{"formula": "P63/mmc Cr2AlC (0001) covered by Cmcm HfGe2 (021)", "xc": "r²SCAN+rVV10", "work of separation [J/m²]": 3.87, "shortest distance across [Å]": 2.30, "contact potential [eV]": -0.0456}
{"formula": "Pnma GdAlO3 (110)/Immm CsS (010) interface, lattice match 2", "xc": "r²SCAN+rVV10 with HSE06 band edges", "remark": "4f levels left out", "valence offset (film less substrate) [eV]": -3.09, "conduction offset (film less substrate) [eV]": 1.04}